Calculated properties

Within r2SCAN+rVV10, a chalcopyrite ZnSiP2(110) slab is found to have a surface formation energy of 1.12 J/m2.